Crystal, Space group, Functional, Formation energy per atom [eV atom⁻¹]
HfZrO4, P-4m2, HSE, -3.6
HgMn4Te4, I4/mmm, r2SCAN+rVV10, -0.5
Ba3HfRe2O9, Cmmm, r²SCAN, -2.8
NiMo2O7, R-3, r²SCAN, -1.9